Calculated properties

Formula  Symmetry  System  Method  Remark  ³¹P HFC Axx (principal value of smallest magnitude) [MHz]  ³¹P principal hyperfine coupling constant (intermediate in magnitude) [MHz]  ³¹P A-tensor principal component of greatest magnitude [MHz]
zinc-blende GaP  F-43m, No. 216  (Si_Ga + Va_Ga) complex, charge -1, spin 1/2, about C1 symmetry, nucleus: P with 4 Ga at 2.36 to 2.40 Å, 3.84 Å from the atom with the most spin  hybrid DFT (HSE06)  the isotropic part lacks core polarization  25.0  26.1  77.1